Calculated properties

Crystal & Symmetry & Theory & ⟨dNN⟩ (Hf site, 4-fold coordination) [angstrom] \\
\hline
monoclinic HfSiO₄ & No. 5 & GGA-PBE & 1.943 \\